Calculated properties

Formula; Symmetry; Method; Refractive index at long wavelengths; Electronic permittivity; Refractive index at 589 nm; Birefringence at long wavelengths; Birefringence at 589 nm; Abbe number
monoclinic Zn₂PdF₈; C2/m, No. 12; r²SCAN shifted to the HSE06 gap; 1.80; 3.23; 1.86; 0.138; 0.164; 17